DFT results

derived from r²SCAN and from the RPA on formation and cohesion (on r²SCAN's orbitals) predicts that LiZn₂ScS₄ (#166) has a heat of formation per volume by the RPA of 12.42 kJ/cm³.